Calculated properties

## intermetallic Co₃PtPdNi in Pmm2, orthorhombic
EAM (force field) results
volume: 12.3 Å³/atom

## Hf2Mo5N7 in C2/m
PBE results
volume: 10.9 Å³/atom

## Nb2CuAl in Pmmm, +2% biaxial strain in the (001) plane, other dimensions held
PET-MAD-S 1.6 (machine-learned potential) results
lowest optical phonon at the zone centre (negative if imaginary): 40.08 cm⁻¹

## HfTi₃N₄ (hafnium titanium nitride) in C2/m, monoclinic
PET-OMat-S (machine-learned potential) results
volume: 10.2 Å³/atom

## VGaS₂Se₂ in P2/m, monoclinic, shear strain of +5.4% between the [010] and [100] directions
PBE+D3(BJ) results
mean distance to the nearest neighbour: 2.415 Å
shortest distance from V to its first shell of neighbours: 2.341 Å
longest distance from V to its first shell of neighbours: 2.486 Å

## NbMo₃S₈ (niobium molybdenum sulfide) in Pmm2, orthorhombic, shear strain of +3% between the [100] and [001] directions
GFN1-xTB (tight binding) results
remark: doubtful: it relaxed to a cell whose proportions differ from the given one's by over 8%
density of states within about 0.4 eV of the Fermi level: 0.313 states/eV per atom
energy relative to the unstrained cell: 2.466 meV/atom
shear stress: 1.524 GPa

## NaCoCl₃ (sodium cobalt chloride) in Cmcm, orthorhombic, biaxially strained by +1.6% in the (001) plane
PBEsol results
net moment: 0.60 μB/atom

## Pb₂CGe in P-6m2, hexagonal
r2SCAN results
remark: doubtful: the k-mesh, or the interpolation on it, may be too coarse
density of states within about 0.2 eV of the Fermi level: 0.819 states/eV per atom
mean Fermi velocity: 4.637 10⁵ m/s

## NbSrSbS₆ in P312, trigonal
r2SCAN results
remark: doubtful: the gap is so narrow that the bands may be crossed or inverted
calculated band gap: 0.10 eV

## Ga₅BN₄P₂ in P3m1, trigonal
PET-OMAD-S (machine-learned potential) results
volume: 12.7 Å³/atom

## HfSnO₄ (hafnium tin oxide) in P-42₁m, tetragonal
PBEsol results
lowest optical phonon at the zone centre (negative if imaginary): 97.01 cm⁻¹
mean electronic relative permittivity: 4.588
long-wavelength refractive index (mean over directions): 2.142
birefringence (extraordinary less ordinary index): 0.122

## Li6S2HBr in C2
LDA results
remark: doubtful: it includes the strain energy of another functional's geometry
energy of formation: -1.19 eV/atom

## lead indium niobate in Amm2, orthorhombic
revPBE results
remark: doubtful: it includes the strain energy of another functional's geometry
energy of formation: -1.67 eV/atom

## AlS in P63mc
PBEsol+D3(BJ) results
hole mass (harmonic mean over directions): 0.586 m_e

## MoReS₄ (molybdenum rhenium sulfide) in P-3m1, trigonal
PBE results
remark: doubtful: it includes the strain energy of another functional's geometry
energy of formation: -0.56 eV/atom

## NbWO₅ (niobium tungsten oxide) in Amm2, orthorhombic, biaxially strained by -2.4% in the (001) plane
PBEsol results
longest distance from Nb to its first shell of neighbours: 1.979 Å
strain normal to the (001) plane: 2.080 %